Simulation summary

α-quartz SiO2, complex formed by a carbon atom occupying an oxygen lattice site and a zirconium atom occupying a silicon lattice site, charge +1, spin 1/2, about C1 symmetry, nucleus: Zr with 5 O at 1.89 to 2.58 Å and 1 C at 2.13 Å, part of the defect, 2.13 Å from the atom with the most spin by HSE06 hybrid DFT (remark: a lower, rearranged state exists) → e²qQ/h (⁹¹Zr) 24.3 MHz, quadrupolar asymmetry parameter ηQ 0.57, net spin within the atom's Voronoi cell 0.072 electrons, integrated s spin density inside the atomic PAW sphere 0.001 electrons, Np↑ − Np↓ in the atom's PAW sphere 0.002 electrons, Nd↑ − Nd↓ in the atom's PAW sphere 0.040 electrons
ordered Hf0.5Zr0.5O2 (No. 7), complex formed by an aluminum atom occupying a hafnium lattice site and hydrogen at an interstitial site, polar orthorhombic phase, Hf and Zr in alternate (001) planes, charge -1, spin 1/2, about C1 symmetry, nucleus: Zr with 7 O at 2.06 to 2.48 Å, with the most spin by PBEsol on HSE06 geometries (remark: not checked against measurements; this charge is never the stable one) → e²qQ/h (⁹¹Zr) 41.8 MHz
monoclinic ZrO2 (No. 14), technetium atom occupying a zirconium lattice site, charge -1, spin 1, about C1 symmetry, nucleus: Zr with 7 O at 2.06 to 2.28 Å, 3.34 Å from the atom with the most spin by DD-PBE0 on HSE06 geometries (remark: not checked against measurements) → e²qQ/h (⁹¹Zr) -27.7 MHz
wurtzite AlN (No. 186), complex formed by a beryllium atom occupying an aluminum lattice site and a zirconium atom occupying an aluminum lattice site, charge +1, spin 1/2, about C1 symmetry, nucleus: Zr with 5 N at 2.02 to 2.90 Å, part of the defect, 3.79 Å from the atom with the most spin by PBEsol on HSE06 geometries (remark: the sign means little, as η is near 1) → e²qQ/h (⁹¹Zr) 16.7 MHz
o-HfO2 (No. 29), complex formed by a zirconium atom occupying a hafnium lattice site and interstitial oxygen, charge +1, spin 1/2, about C1 symmetry, nucleus: Zr with 8 O at 2.05 to 2.30 Å, part of the defect, 2.2 Å from the atom with the most spin by r2SCAN on HSE06 geometries (remark: this charge is never the stable one; the electron may be partly the host's own) → e²qQ/h (⁹¹Zr) 35.5 MHz, net spin within the atom's Voronoi cell -0.008 electrons
ZrSiO4 (No. 141), complex formed by a fluorine atom occupying an oxygen lattice site and a phosphorus atom occupying a silicon lattice site, charge -1, spin 1/2, about C1 symmetry, nucleus: Zr with 1 F at 2.10 Å and 7 O at 2.17 to 2.33 Å, 3.47 Å from the atom with the most spin by PBEsol on HSE06 geometries (remark: not checked against measurements; this charge is never the stable one) → e²qQ/h (⁹¹Zr) -33.1 MHz